hydroxylated (001) surface of monoclinic HfO2 with 7.6 bridging OH groups per nm², surface Hf atom (bonded to 6 O, and to O of the adsorbate; 1.0 Å below the adsorbate-free surface's top heavy atom) beside the adsorbed product of the step O-Hf(NMe2)3* + H2O → O-Hf(NMe2)2(OH)* + HNMe2 (earlier: Hf(NMe2)4 binds at O-H and loses NMe2 as HNMe2), surface concentration Γ = 0.95 nm⁻² / r²SCAN+rVV10 (remark: the product may have lower forms) / minimum Hf–O bond length: 2.02 Å / longest Hf–O bond: 2.32 Å / hafnium–oxygen bond distance to the adsorbate: 2.21 Å